According to vdW-DF2, a thin film exposing the (100) face of Ta₄Mo (about 11 Å thick ({210} on the underlying cubic axes), with Ni for the outermost Ta) has a work function of 4.74 eV.
At the GGA-PBEsol level, rhombohedral Ni₃AuSn₆(112̄0) surface (R3̄m, No. 166) (8.5 Å film) shows a density of states within about 0.2 eV of the Fermi level of 0.475 states/eV per atom.
According to optPBE-vdW, the (100) surface of Pd7AlGe2 (I4/mmm) (8.0 Å film) has a density of states within about 0.2 eV of the Fermi level of 0.384 states/eV per atom.
At the HSE level, the (100) surface of Y2NBi (P4/nmm) (4.5 Å film) (remark: doubtful: it includes the strain energy of another functional's geometry) shows a surface energy of 0.92 J/m2.